Calculated properties

Crystal, Functional, Remark, "Em(Pd_i) along [4-510], interstitial or interstitialcy [eV]"
Pd diffusion along the Σ7 (21-30)[0001] symmetric tilt grain boundary in hcp Ru, PBEsol, the same calculation in r2SCAN missed its lab check; may depend on the cell's width, 3.79